DFT results

Formula, Symmetry, Functional, Result
Fe2AlB2 (iron aluminum boride), Cmmm, r²SCAN, mean atoms-in-molecules (AIM) charge on Fe -0.13 e; mean atoms-in-molecules (AIM) charge on Al 1.88 e; mean atoms-in-molecules (AIM) charge on B -0.82 e
Tl3Nd2PmSe6 (thallium neodymium promethium selenide), C2/m, r2SCAN+rVV10, mean atoms-in-molecules (AIM) charge on Tl 0.57 e; mean atoms-in-molecules (AIM) charge on Nd 1.86 e; mean atoms-in-molecules (AIM) charge on Pm 1.86 e; mean atoms-in-molecules (AIM) charge on Se -1.21 e
KTl5Br6 (potassium thallium bromide), C2/m, r2SCAN+rVV10, mean atoms-in-molecules (AIM) charge on K 0.84 e; mean atoms-in-molecules (AIM) charge on Tl 0.67 e; mean atoms-in-molecules (AIM) charge on Br -0.70 e
CsCuF4 (cesium copper fluoride), I4/mcm, r²SCAN, mean atoms-in-molecules (AIM) charge on Cs 0.96 e; mean atoms-in-molecules (AIM) charge on Cu 1.57 e; mean atoms-in-molecules (AIM) charge on F -0.63 e